Q: What does r2SCAN meta-GGA give for HgMgCa₂S₄(01-12) surface in P-3m1?
A: The surface energy is 0.36 J/m².

Q: What does r2SCAN meta-GGA give for TaTiAuBaO₆(211) surface in F-43m?
A: The surface energy is 0.40 J/m².

Q: What does r2SCAN meta-GGA give for the (20-21) surface of Ti3Si in P63/mmc?
A: The surface energy is 2.01 J/m².

Task: estimate the r2SCAN meta-GGA result for Ga₁₆Zn₅O₂N₁₈(100) surface in Cm (remark: may be polar).
Answer: surface energy 0.91 J/m²